Computed values

| compound | space group | system | theory | remark | result |
|---|---|---|---|---|---|
| ordered CdS$_{0.375}$Se$_{0.625}$ | P3m1 | As substituting for Se (site 2 of 5), site fraction 1/15 | DD-PBE0 | doubtful: differences from other cells or methods may come from unequal k-meshes, smearings or other settings | calculated widest gap near the Fermi level 0.857 eV |
| AlGa$_{3}$P$_{2}$NAs | Pm | - | PET-OMAD-S (machine-learned potential) | - | bulk modulus 88 GPa |